Calculated properties

We ran DFT (r2SCAN) on monoclinic AuAs$_{2}$ (No. 15) and found that its C11 is 66.5 GPa, its C12 is 63.9 GPa, its C13 is 61.9 GPa, its C22 is 161 GPa, its C23 is 84.9 GPa and its C33 is 99.7 GPa.
When Pd2GeSi (P21/m) is calculated with DFT (r2SCAN), the C44 is 68.9 GPa, the C55 is 92.9 GPa, the C66 is 77.1 GPa, the C15 is 6.0 GPa, the C25 is 1.1 GPa and the C35 is -9.3 GPa.
We ran DFT (r2SCAN) on FeRh2Al3 (P4/mmm) and found that its C11 is 304 GPa, its C12 is 105 GPa, its C13 is 114 GPa, its C33 is 203 GPa, its C44 is 125 GPa and its C66 is 119 GPa.
When Sc2RhPtAl4 (Amm2) is calculated with DFT (r2SCAN), the C44 is 45.7 GPa, the C55 is 65.3 GPa and the C66 is 94.3 GPa.
When monoclinic Ti$_{3}$HfSi$_{4}$ (No. 6) is calculated with DFT (r2SCAN), the C46 is -3.3 GPa.
We ran DFT (r2SCAN) on Ga6Al (P4/mmm) and found that its C11 is 80.6 GPa, its C12 is 50.1 GPa, its C13 is 52.1 GPa, its C33 is 75.3 GPa, its C44 is 0.9 GPa and its C66 is 18.8 GPa.
We ran DFT (r2SCAN) on rhombohedral RhFeTi$_{2}$Sb$_{2}$ (No. 160) and found that its C11 is 202 GPa, its C12 is 85.9 GPa, its C13 is 82.2 GPa, its C33 is 213 GPa, its C44 is 64.1 GPa and its C14 is -3.0 GPa.
We ran r²SCAN+U on CaMnF6 (R-3) and found that its C15 is -12.1 GPa.
When tetragonal Ag$_{4}$MgY$_{3}$ (No. 123) is calculated with DFT (r2SCAN), the C11 is 97.0 GPa, the C12 is 50.2 GPa, the C13 is 59.3 GPa, the C33 is 90.5 GPa, the C44 is 28.4 GPa and the C66 is 18.8 GPa.
When TaRuRhIr (Pmmm) is calculated with DFT (r2SCAN), the C44 is 224 GPa, the C55 is 232 GPa and the C66 is 239 GPa.
When tetragonal PbK$_{2}$P$_{4}$O$_{12}$ (No. 82) is calculated with DFT (r2SCAN), the C11 is 61.4 GPa, the C12 is 8.7 GPa, the C13 is 14.0 GPa, the C33 is 62.6 GPa, the C44 is 19.0 GPa and the C66 is 16.8 GPa.
We ran r²SCAN+rVV10 on orthorhombic Al$_{2}$SrSe$_{4}$ (No. 66) and found that its C44 is 15.3 GPa, its C55 is 22.3 GPa and its C66 is 26.6 GPa.
We ran DFT (r2SCAN) on orthorhombic Ir$_{2}$Sm$_{3}$Si$_{2}$ (No. 63) and found that its C44 is 55.2 GPa, its C55 is 67.6 GPa and its C66 is 48.0 GPa.
When monoclinic VCo$_{2}$Se$_{4}$ (No. 8) is calculated with DFT (r2SCAN), the C44 is 47.1 GPa, the C55 is 46.2 GPa, the C66 is 27.9 GPa, the C15 is -5.3 GPa, the C25 is 9.5 GPa and the C35 is 12.7 GPa.
When 2H-vanadium diselenide is calculated with r²SCAN+rVV10, the C11 is 144 GPa, the C12 is 48.3 GPa, the C13 is 12.9 GPa, the C33 is 37.4 GPa and the C44 is 10.9 GPa.
When orthorhombic ZrHf$_{4}$N$_{6}$ (No. 63) is calculated with DFT (r2SCAN), the C11 is 539 GPa, the C12 is 152 GPa, the C13 is 141 GPa, the C22 is 468 GPa, the C23 is 137 GPa and the C33 is 352 GPa.